DFT results

Within SCAN, K3NbO2SSe (space group Cm) (remark: doubtful: it includes the strain energy of another functional's geometry) is found to have a formation energy referenced to the Fmm2 phases of K3NbO2S2 and K3NbO2Se2 of -0.075 meV per atom.